Within r2SCAN, tetragonal HfNi₄P₂ (P4₂/mnm, no. 136) is found to have a lowest plasmon of 20.62 eV. Within r2SCAN, rhombohedral MgNi₄Al₃ (R-3m, no. 166) is found to have a lowest plasmon of 16.82 eV. Within r2SCAN, Pd6PtZn (Fm-3m) is found to have a lowest plasmon of 23.08 eV. Within r2SCAN, rhombohedral Sc₂MgO (R-3m, no. 166) is found to have a lowest plasmon of 8.40 eV and a width of hyperbolic range of 0.00 eV. Within r2SCAN, tetragonal MgZr₂Ti (P4/mmm, no. 123) is found to have a lowest plasmon of 13.93 eV and a width of hyperbolic range of 0.00 eV. Mg2PtZn (Cmcm) was studied in r2SCAN, where its lowest plasmon equals 12.47 eV. B33 TiNi (Cmcm, no. 63) was studied in r2SCAN, where its lowest plasmon equals 13.11 eV and its width of hyperbolic range equals 0.00 eV. Within r2SCAN, Heusler Co₂MnSi (Fm-3m, no. 225) is found to have a lowest plasmon of 19.23 eV.